Relaxed structures from a DFT study of Sn(NMe2)4 adsorbed on fluorinated bixbyite In2O3(111), with 3.4 bridging F per nm²

They can include metastable forms and reference structures, such as a clean host or a free molecule. Learned potentials proposed many of the starting structures, and made any amorphous part.

A slab (C8F12H24In48N4O66Sn), relaxed in r2SCAN+rVV10 with the first 43 atoms held:
163
Lattice="14.3236 0 0 -7.1618 12.4046 0 0 0 33" pbc="T T F"
F 4.151 0.143 5.001
F 12.12 3.526 5
F 5.206 8.733 5
F -0.077 6.39 5.285
F 1.662 9.144 5.285
F -1.592 9.274 5.285
O 3.451 6.006 5.653
O -3.689 6.41 5.653
O 0.231 12.391 5.653
O 8.844 3.03 5.839
O 5.36 3.228 5.839
O 7.274 6.145 5.839
O 10.521 0.148 5.889
O 2.026 3.216 5.889
O 8.93 9.039 5.889
In -1.907 5.341 6.19
In 3.485 8.084 6.189
In -1.586 11.382 6.19
In 3.672 1.929 6.34
In 7.034 1.99 6.258
In 10.812 2.217 6.339
In 9.079 5.097 6.258
In 5.365 5.315 6.258
In 6.994 8.256 6.339
In -0.003 8.269 6.433
In 1.715 5.209 6.535
In -3.512 8.311 6.535
In 1.789 11.287 6.535
In 0.351 2.24 6.654
In -5.401 10.977 6.654
In 5.042 11.591 6.654
O 1.878 0.639 6.799
O 12.827 1.309 6.797
O 6.772 10.455 6.797
O -0.246 4.362 7.107
O 3.502 10.012 7.106
O -3.265 10.432 7.107
O 5.278 0.785 7.202
O 11.001 4.179 7.202
O 5.2 7.438 7.201
O -1.668 7.31 7.318
O 1.661 7.307 7.317
O -0.001 10.191 7.318
O 7.337 2.225 8.334
O 5.46 4.941 8.32
O 8.724 5.19 8.335
O 3.48 2.348 8.526
O 7.443 8.208 8.535
O 10.548 1.835 8.568
O 1.939 4.884 8.703
O -3.925 8.273 8.697
O 1.972 11.646 8.736
O 0.295 2.018 8.833
O -5.561 11.142 8.819
O 5.251 11.651 8.844
In 2.067 0.869 9.134
In 6.88 10.183 9.13
In 5.416 1.303 9.194
In 12.542 1.346 9.16
In 10.492 4.029 9.208
In 5.571 7.07 9.205
In 0.015 4.149 9.295
In -3.59 10.329 9.293
In 7.159 4.117 9.353
In 3.826 4.223 9.45
In 3.558 10.343 9.369
In 1.797 6.947 9.48
In 8.896 6.968 9.462
In -2.071 7.39 9.461
In 0.282 10.47 9.487
In 8.769 1.182 9.551
O -1.626 9.533 9.74
O -0.29 6.258 9.776
O 1.922 9.025 9.849
O -1.907 3.399 9.905
O 5.18 9.058 9.924
O -3.258 12.376 9.923
O 6.875 0.081 10.11
O 10.841 5.907 10.127
O 3.776 6.405 10.095
O 5.594 3.047 10.376
O 8.876 3.279 10.385
O 6.996 6.02 10.378
O 7.217 10.459 11.248
O 1.67 0.983 11.273
O 12.666 0.953 11.327
O 0.275 3.944 11.503
O 3.331 4.079 11.457
O 9.031 7.459 11.463
O -3.904 10.204 11.476
O 9.096 0.773 11.643
O 3.606 10.689 11.644
O 0.311 10.247 11.704
O 1.51 6.953 11.816
O -1.886 7.632 11.781
In -1.789 9.693 11.922
In -0.339 6.061 11.952
In -1.665 3.114 12.052
In 2.053 9.091 12.136
In 5.391 9.408 12.075
In -7.126 12.388 12.118
In -3.698 12.351 12.085
In 7.171 0.046 12.266
In 3.527 6.05 12.28
In 10.656 6.338 12.315
In 1.9 2.929 12.447
In 8.755 9.286 12.42
In 10.923 0.248 12.546
In 8.928 2.979 12.46
In 5.212 3.185 12.453
In 7.278 6.292 12.457
O 3.874 8.089 12.665
O -1.982 5.097 12.775
O -1.863 11.605 12.772
O 7.014 2.149 12.892
O 10.909 2.407 12.872
O 8.956 5.063 12.894
O 5.47 5.241 12.888
O 3.658 1.843 13.01
O 6.947 8.314 13.022
F 0.082 1.875 13.327
F -5.521 11.426 13.308
F 5.691 11.366 13.289
F -4.109 8.147 13.631
F 2.196 4.73 13.658
H -0.437 8.289 14.034
F 1.058 11.722 13.999
H -0.359 10.063 14.269
N 1.51 9.043 14.395
H 1.427 6.932 14.515
C 0.044 9.106 14.593
H 8.825 1.362 14.701
N 10.578 0.142 14.823
H 4.621 8.776 14.79
H 3.015 7.619 14.866
C 1.949 7.764 14.999
H 10.331 2.22 15.124
H 12.425 1.114 15.173
C 9.756 1.304 15.264
H 5.298 11.768 15.446
Sn 2.328 10.761 15.456
C 11.86 0.258 15.559
H -0.221 8.961 15.645
H 5.819 9.692 15.714
C 4.902 9.087 15.798
H 7.186 0.374 15.959
H 1.719 7.736 16.069
H 9.501 1.204 16.325
H 5.17 8.176 16.352
N 3.823 9.788 16.465
H -1.016 11.447 16.465
H 11.669 0.433 16.622
C -0.132 12.042 16.743
N 1.046 11.219 16.951
H 6.786 0.172 17.67
H 5.184 10.834 17.725
H -0.095 9.641 17.814
C 4.235 10.277 17.767
C 0.822 10.229 17.99
H 1.658 9.533 18.061
H 3.48 10.934 18.203
H 4.387 9.435 18.457
H 0.704 10.717 18.966

A slab (C8F12H24In48N4O66Sn), relaxed in r2SCAN+rVV10 with the first 43 atoms held:
163
Lattice="14.3236 0 0 -7.1618 12.4046 0 0 0 33" pbc="T T F"
F 4.151 0.143 5.001
F 12.12 3.526 5
F 5.206 8.733 5
F -0.077 6.39 5.285
F 1.662 9.144 5.285
F -1.592 9.274 5.285
O 3.451 6.006 5.653
O -3.689 6.41 5.653
O 0.231 12.391 5.653
O 8.844 3.03 5.839
O 5.36 3.228 5.839
O 7.274 6.145 5.839
O 10.521 0.148 5.889
O 2.026 3.216 5.889
O 8.93 9.039 5.889
In -1.907 5.341 6.19
In 3.485 8.084 6.189
In -1.586 11.382 6.19
In 3.672 1.929 6.34
In 7.034 1.99 6.258
In 10.812 2.217 6.339
In 9.079 5.097 6.258
In 5.365 5.315 6.258
In 6.994 8.256 6.339
In -0.003 8.269 6.433
In 1.715 5.209 6.535
In -3.512 8.311 6.535
In 1.789 11.287 6.535
In 0.351 2.24 6.654
In -5.401 10.977 6.654
In 5.042 11.591 6.654
O 1.878 0.639 6.799
O 12.827 1.309 6.797
O 6.772 10.455 6.797
O -0.246 4.362 7.107
O 3.502 10.012 7.106
O -3.265 10.432 7.107
O 5.278 0.785 7.202
O 11.001 4.179 7.202
O 5.2 7.438 7.201
O -1.668 7.31 7.318
O 1.661 7.307 7.317
O -0.001 10.191 7.318
O 7.291 2.252 8.335
O 5.416 4.934 8.335
O 8.707 5.201 8.321
O 10.545 1.851 8.534
O 7.453 8.209 8.525
O 3.474 2.349 8.568
O 1.934 4.87 8.737
O -3.905 8.277 8.704
O 1.962 11.663 8.697
O 0.299 2.029 8.844
O -5.565 11.133 8.832
O 5.265 11.645 8.819
In 12.537 1.351 9.13
In 6.876 10.171 9.129
In 2.054 0.864 9.155
In 5.402 1.301 9.208
In 10.493 4.04 9.205
In 5.576 7.056 9.194
In -3.58 10.311 9.295
In 3.575 10.343 9.291
In 0.012 4.148 9.371
In 7.143 4.142 9.354
In 8.744 1.212 9.461
In 1.761 6.921 9.487
In 8.903 6.974 9.453
In -2.047 7.369 9.482
In 0.27 10.499 9.461
In 3.796 4.216 9.556
O 1.903 9.041 9.739
O -1.6 9.521 9.776
O -1.913 3.386 9.926
O -0.309 6.223 9.852
O 5.179 9.031 9.921
O -3.266 12.35 9.902
O 6.854 0.059 10.126
O 10.819 5.925 10.1
O 3.791 6.403 10.116
O 5.557 3.075 10.387
O 8.872 3.331 10.379
O 7.001 6.032 10.377
O 12.607 0.921 11.246
O 1.653 0.947 11.318
O 7.176 10.45 11.267
O 9.102 0.849 11.463
O 9.029 7.47 11.461
O -3.886 10.187 11.502
O 3.624 10.677 11.474
O 0.285 3.931 11.645
O 3.272 4.136 11.651
O 1.553 7.009 11.704
O -1.896 7.615 11.819
O 0.386 10.22 11.778
In 2.123 9.104 11.922
In -1.746 9.663 11.952
In -1.719 3.036 12.076
In -0.315 6.079 12.144
In 5.38 9.421 12.083
In -3.635 12.283 12.05
In 7.126 12.365 12.1
In 7.318 0.003 12.314
In 3.607 6.165 12.276
In 10.638 6.314 12.287
In 10.824 0.173 12.416
In 8.747 9.286 12.448
In 1.903 2.805 12.542
In 8.967 2.948 12.458
In 5.271 3.177 12.463
In 7.31 6.289 12.454
O -2.089 5.004 12.684
O 3.814 8.211 12.777
O -1.76 11.567 12.775
O 3.784 1.746 12.877
O 7.063 2.111 12.895
O 8.963 5.038 12.891
O 5.51 5.25 12.889
O 10.886 2.224 13.022
O 6.926 8.307 13.01
F -0.15 1.767 13.271
F -5.584 11.384 13.32
F 5.492 11.461 13.3
F 1.946 11.881 13.628
F -4.164 8.131 13.661
F 2.438 5.66 14.018
H 0.157 8.683 14.058
H 1.693 7.774 14.221
N -0.067 6.603 14.401
H -1.943 7.583 14.466
C 0.672 7.866 14.587
H 3.846 4.151 14.703
N 1.945 3.16 14.82
H -1.198 2.839 14.916
H -1.984 5.88 14.942
C -1.404 6.796 15.003
H 3.899 2.407 15.089
H 2.038 1.09 15.226
C 3.365 3.343 15.251
H 0.421 1.783 15.417
H 11.823 3.881 15.487
Sn 0.965 5.003 15.462
C 1.476 1.965 15.569
H 0.712 8.151 15.644
C -1.606 3.323 15.803
H 3.091 7.223 15.864
H -1.319 7.107 16.049
H 3.41 3.592 16.315
H 12.379 2.525 16.48
N -0.616 4.155 16.457
H 1.661 2.095 16.639
H 4.104 6.056 16.715
C 3.174 6.643 16.78
N 2.005 5.809 16.998
H -2.141 5.341 17.351
C -1.192 4.841 17.599
H 3.287 7.343 17.617
H -0.512 5.594 17.999
C 2.131 5.039 18.224
H 1.332 4.301 18.313
H 3.093 4.503 18.281
H -1.408 4.122 18.402
H 2.081 5.7 19.099

A slab (C8F12H24In48N4O66Sn), relaxed in r2SCAN+rVV10 with the first 43 atoms held:
163
Lattice="14.3236 0 0 -7.1618 12.4046 0 0 0 33" pbc="T T F"
F 4.151 0.143 5.001
F 12.12 3.526 5
F 5.206 8.733 5
F -0.077 6.39 5.285
F 1.662 9.144 5.285
F -1.592 9.274 5.285
O 3.451 6.006 5.653
O -3.689 6.41 5.653
O 0.231 12.391 5.653
O 8.844 3.03 5.839
O 5.36 3.228 5.839
O 7.274 6.145 5.839
O 10.521 0.148 5.889
O 2.026 3.216 5.889
O 8.93 9.039 5.889
In -1.907 5.341 6.19
In 3.485 8.084 6.189
In -1.586 11.382 6.19
In 3.672 1.929 6.34
In 7.034 1.99 6.258
In 10.812 2.217 6.339
In 9.079 5.097 6.258
In 5.365 5.315 6.258
In 6.994 8.256 6.339
In -0.003 8.269 6.433
In 1.715 5.209 6.535
In -3.512 8.311 6.535
In 1.789 11.287 6.535
In 0.351 2.24 6.654
In -5.401 10.977 6.654
In 5.042 11.591 6.654
O 1.878 0.639 6.799
O 12.827 1.309 6.797
O 6.772 10.455 6.797
O -0.246 4.362 7.107
O 3.502 10.012 7.106
O -3.265 10.432 7.107
O 5.278 0.785 7.202
O 11.001 4.179 7.202
O 5.2 7.438 7.201
O -1.668 7.31 7.318
O 1.661 7.307 7.317
O -0.001 10.191 7.318
O 7.332 2.199 8.348
O 5.464 4.935 8.316
O 8.713 5.179 8.329
O 3.47 2.341 8.513
O 7.465 8.203 8.519
O 10.545 1.83 8.558
O 1.918 4.898 8.701
O -3.884 8.297 8.72
O 1.962 11.648 8.713
O 0.291 2.024 8.824
O -5.551 11.122 8.827
O 5.245 11.648 8.828
In 2.053 0.861 9.112
In 12.544 1.347 9.139
In 6.88 10.184 9.114
In 5.425 1.273 9.207
In 10.498 4.029 9.203
In 5.578 7.05 9.197
In 0.004 4.149 9.3
In 3.544 10.314 9.341
In 7.159 4.102 9.367
In 3.805 4.224 9.412
In 8.91 6.965 9.438
In -3.552 10.321 9.351
In 0.237 10.513 9.425
In 1.765 6.985 9.508
In -2.051 7.424 9.502
In 8.77 1.181 9.552
O -0.291 6.262 9.778
O -1.917 3.392 9.923
O 5.195 9.035 9.866
O -1.561 9.563 9.929
O -3.278 12.374 9.887
O 1.781 9.106 9.973
O 10.84 5.913 10.096
O 3.746 6.428 10.055
O 6.893 0.031 10.181
O 5.566 3.036 10.345
O 8.9 3.284 10.388
O 6.992 6.004 10.374
O 1.641 0.986 11.256
O 12.667 0.96 11.283
O 7.184 10.482 11.256
O 3.312 4.091 11.42
O 9.018 7.46 11.431
O 0.258 3.941 11.501
O -3.907 10.196 11.533
O 3.681 10.645 11.484
O 9.075 0.789 11.619
O 1.501 6.976 11.837
O -1.912 7.588 11.776
In -0.349 6.039 11.951
In 5.417 9.394 12.027
In -3.741 12.382 12.034
In -1.69 3.066 12.087
In -7.153 12.402 12.145
In 3.511 6.05 12.247
In -1.813 9.651 12.239
In 10.646 6.317 12.275
In 2.167 9.13 12.26
In 7.183 0.168 12.407
In 10.918 0.168 12.413
In 1.885 2.943 12.433
In 5.181 3.225 12.416
In 7.278 6.288 12.448
In 8.734 9.284 12.399
In 8.988 2.989 12.472
O 3.951 8.051 12.598
O 0.366 10.239 12.588
O -1.891 11.726 12.611
O 7.024 2.312 12.809
O -2.006 5.048 12.762
O 8.974 5.07 12.888
O 5.452 5.267 12.869
O 3.635 1.873 13
O 10.913 2.261 12.992
O 6.952 8.315 13.014
F 0.052 1.894 13.313
F -5.556 11.451 13.317
F 5.584 11.507 13.324
F 2.195 4.726 13.644
F -4.223 8.072 13.64
F 2.594 11.519 13.797
H -0.964 7.382 14.195
H 0.934 7.092 14.343
N -1.573 9.377 14.539
N 2.001 8.925 14.562
H 5.186 0.111 14.705
N 7.308 0.055 14.687
H -3.042 10.898 14.696
Sn 0.379 10.325 14.836
H 2.578 6.937 14.921
H -2.551 7.553 14.923
C -1.536 7.95 14.925
H 8.137 1.937 15.05
C 1.677 7.554 14.984
H 4.026 8.607 14.989
H 9.334 0.615 15.083
H 3.522 10.3 15.148
H 5.983 1.598 15.195
C 6.022 0.508 15.265
C 3.226 9.272 15.323
C -2.679 10.049 15.272
C 8.325 0.901 15.351
H -3.502 9.345 15.391
H -1.092 7.773 15.907
H 1.333 7.52 16.025
H 5.955 0.222 16.32
H -2.375 10.416 16.255
H 8.206 0.859 16.437
H 3.065 9.109 16.392
N 0.383 10.358 16.923
H 2.204 11.436 16.923
H -1.269 9.125 17.387
C 1.533 10.918 17.607
C -0.347 9.497 17.825
H 2.128 10.145 18.119
H 0.242 8.626 18.164
H 1.219 11.639 18.378
H -0.629 10.057 18.731

The free adsorbate (C8H24N4Sn), relaxed in r2SCAN+rVV10:
37
C8H24N4Sn
Sn 0.059 -0.051 -0.006
C 2.569 -1.698 -0.171
N 1.692 -0.979 0.727
C 2.37 -0.466 1.897
H 3.016 -2.561 0.341
H 3.4 -1.078 -0.548
H 2.007 -2.075 -1.028
H 1.678 0.103 2.522
H 3.221 0.189 1.648
H 2.768 -1.293 2.502
C -1.248 -0.786 2.621
N -1.013 0.297 1.688
C -2.121 1.227 1.624
H -1.34 -0.391 3.642
H -0.412 -1.488 2.608
H -2.172 -1.348 2.407
H -3.069 0.757 1.315
H -2.292 1.68 2.61
H -1.903 2.038 0.926
C -1.826 -2.199 -0.953
N -0.781 -1.288 -1.367
C -0.831 -0.963 -2.774
H -1.752 -3.145 -1.506
H -1.737 -2.434 0.11
H -2.838 -1.8 -1.127
H -0.672 -1.865 -3.382
H -0.049 -0.245 -3.029
H -1.799 -0.534 -3.081
C -0.511 2.415 -1.679
N 0.523 1.636 -1.033
C 1.627 2.448 -0.564
H -0.915 3.216 -1.038
H -1.344 1.776 -1.982
H -0.118 2.896 -2.585
H 1.323 3.214 0.169
H 2.391 1.821 -0.099
H 2.097 2.973 -1.407
